Computed values

Compound, Symmetry, Case, Functional, Result
monoclinic HfO2, P21/c, "Nb on Hf's site next to Sr on Hf's site, charge -1, atom: Nb with 7 O at 1.87 to 2.29 Å, part of the defect", r2SCAN, net Bader charge on Nb in the ground state 2.80 e
MoSi2, I4/mmm, Nb on Si's site, r2SCAN, Bader charge on Nb 1.01 e; magnetic moment on the Nb atom 0 Bohr magnetons; Ω_rel 8.9 Å3; shortest niobium-molybdenum distance 2.64 Å; shortest niobium-silicon distance 2.65 Å
Ti2CN, #141, "added Nb atom, an ordered alloy, having taken the site of one Ti, which it pushed off", r2SCAN, Bader charge on Nb 1.89 e; magnetic moment on the Nb atom 0 Bohr magnetons; Ω_rel 25.0 Å3; shortest niobium-carbon distance 2.13 Å; shortest niobium-nitrogen distance 2.16 Å